{"formula": "SrIrPd intermetallic", "sg": "#74", "xc": "SevenNet-0 (machine-learned potential)", "energy of formation [eV per atom]": -0.41}
{"formula": "RhNi3Al4", "sg": "P4/mmm", "xc": "PBEsol", "elastic constant C33 [GPa]": 226.8, "elastic constant C44 [GPa]": 122.9, "Poisson's ratio (Hill average)": 0.327, "longitudinal speed of sound in a polycrystal [km/s]": 6.461, "transverse speed of sound in a polycrystal [km/s]": 3.278, "elastic Debye temperature [K]": 476.0}
{"formula": "MgIr₂Ga₂ intermetallic", "sg": "#127", "case": "at 3 GPa", "xc": "SCAN", "density of states within about 0.2 eV of the Fermi level [states/eV per atom]": 0.233}
{"formula": "C₃₀H₃₆Br₂N₂O₄", "sg": "#2", "xc": "r2SCAN+D3(BJ)", "remark": "doubtful: the cell isn't fully relaxed", "mean electron mass [electron masses]": 5.90}
{"formula": "Ti₂Au₄Cd₃ intermetallic", "sg": "#164", "xc": "r2SCAN", "density of states within about 0.2 eV of the Fermi level [states/eV per atom]": 0.614}
{"formula": "WVSe₄ (tungsten vanadium selenide)", "sg": "#35", "xc": "r2SCAN+rVV10", "volume [Å³ per atom]": 20.6}
{"formula": "CaCuAsF", "sg": "P4/nmm", "xc": "MS1", "density of states within about 0.2 eV of the Fermi level [states/eV per atom]": 0.300}
{"formula": "ZrFe₆Ge₄Si₂", "sg": "#191", "xc": "PET-OMat-S (machine-learned potential)", "lowest optical phonon at the zone centre (negative if imaginary) [cm⁻¹]": 108.0}
{"formula": "BaHfPb2O6", "sg": "F-43m", "xc": "HSE06", "volume [Å³ per atom]": 14.7}
{"formula": "BaSr₂Cd₃O₆ (barium strontium cadmium oxide)", "sg": "#5", "xc": "MACE-MPA-0 (machine-learned potential)", "remark": "without LO-TO splitting", "top optical phonon [cm⁻¹]": 499}
{"formula": "Mn₂CoPtNi₂ intermetallic", "sg": "#99", "xc": "PET-OMat-S (machine-learned potential)", "bulk modulus [GPa]": 188}
{"formula": "Ta₂GaCl₆ (tantalum gallium chloride)", "sg": "#12", "case": "(001)-plane biaxial strain: -0.5%", "xc": "r2SCAN+rVV10", "volume [Å³ per atom]": 22.9}